WC predicts that HfZrN2O in I4mm (remark: doubtful) has a direction-averaged hole mass m_h (harmonic mean) of 0.577 m₀.